Calculated properties

Compound & Space group & System & Functional & Minimum surface energy among (001) terminations at the Zn-rich end of the chemical potential range [J m⁻²] & WF of the (001) termination with the lowest surface energy at the Zn-rich chemical potential limit [eV] \\
\hline
monoclinic ZnNi₂B & No. 12 & face: (0 0 1), rich: Zn & r²SCAN & 1.27 & 4.53 \\